1. SiGeO4 (C2221): LAK mixing enthalpy with respect to P41212 GeO2 and P41212 SiO2 15.97 meV atom⁻¹